compound	case	functional	remark	frozen-atom removal energy (to take neutral Hf far away with every atom frozen) [eV]
HfO2(-111) in its monoclinic phase, terminated by 2.3 terminal and 2.3 bridging OH per square nanometre, with OH then replaced by F at a density of 4.6 per square nanometre	recoil ejection of Hf from the surface, Hf launched straight out along the surface normal, 5×Hf-O + 2×Hf-F bonds, 1.19 Å under the highest atom, A = 1.31 nm², T = 0 K	HSE06 on r²SCAN geometries	not checked against measurements	25.67